We ran HSE06 on r2SCAN geometries on an O atom (bonded to 3 In; 3.08 Å from the defect) at an O vacancy (charge 0; the missing O was bonded to 3 In; nearest metals In at 1.8 Å, In at 1.9 Å, In at 2.3 Å, Ga at 3.2 Å and Zn at 3.6 Å) in a-InGaZnO₄ at a low density of 4.75 g/cm³ (remark: such values missed their lab check; a learned potential made the glass) and found that its ¹⁷O quadrupole coupling C_Q (eQV_zz/h) is 6.21 MHz. When the band of the antisymmetric C-H stretch of CH3 bonded to N (the higher in wavenumber of 2 such; 2 modes per cell) at the reacting site after the step N-H* + Hf(NEtMe)4 → N-Hf(NEtMe)3* + HNEtMe on α-cristobalite SiO₂(101) slab bearing 4.9 NH₂ per square nanometer of surface (lateral cell size 1.6 nm²) is calculated with r2SCAN+rVV10 (remark: not checked against measurements; one of several forms of this termination; the product may have lower forms), the infrared band strength per cell for out-of-plane polarisation is 1.6 km/mol.